Calculated properties

cupric oxide in P4_2/mmc, tetragonal, (101) surface, film thickness 10.1 Å by DFT-PBEsol -> work function 5.47 eV [measured: CuO (C2/c): work function = 5.34 eV (photoelectric threshold of semiconductor, surface possibly not fully clean)]
Pd3Cu in I4/mmm, neutral Pd-on-Cu antisite, 32-atom cell by DFT-PBEsol (remark: doubtful) -> density of states within about 0.4 eV of the Fermi level 1.120 states/eV per atom